{"formula": "Zr–O bond-breaking reaction with two HF in aqueous etching of ZrO₂, modeled by the Zr(OH)₃-OZr(OH)₃ cluster", "case": "3 additional explicit water molecules, 1 M preassociated etchant, incoming ligand binds to the metal first", "xc": "LC-ωPBE-D3(BJ)/SMD//B3LYP-D4", "remark": "this method missed its lab check; includes the metal's uptake of water; the metal may hold too few waters; forms with a further bridge, which can be much lower, were left out", "Gibbs energy change ΔG for forming the prereaction complex from the separated reactants at 25 °C [kJ/mol]": -73.5, "Gibbs free energy difference ΔG at 25 °C of transition state 1 (Zr-F formation accompanied by H transfer) with respect to the sum of the isolated reactants [kJ/mol]": -60.7, "Gibbs free energy of the first intermediate (bond intact, new non-water ligand on the metal) relative to the separated reactants at 25 °C [kJ/mol]": -136.8, "Gibbs free energy of TS2 (Zr–F bond formation and 2 H transfers) relative to the separated reactants at 25 °C [kJ/mol]": -99.1, "G(INT2) − G(separated reactants) at 25 °C (bond intact, new non-aqua ligand on the metal) [kJ/mol]": -179.9, "free energy of the third transition state (2 hydrogen transfers) relative to the isolated reactants at 25 °C [kJ/mol]": -128.3}
{"formula": "pristine ruthenium (0001) substrate", "case": "C atom (in C11H13Hf; bonded to H, 2 C and Hf; one of 8 alike) of reacted HfCp2Me2 (split into C11H13Hf (on Ru) and CH3 (on Ru)), coverage = 0.99/nm2", "xc": "r²SCAN+rVV10", "remark": "other products may be lower", "d(C–H) [Å]": 1.08, "C-C bond length (min) [Å]": 1.40, "maximum C–C bond length [Å]": 1.42, "d(C–Hf) [Å]": 2.56, "height along the surface normal, measured from the adsorbate-free slab's topmost heavy atom [Å]": 4.1}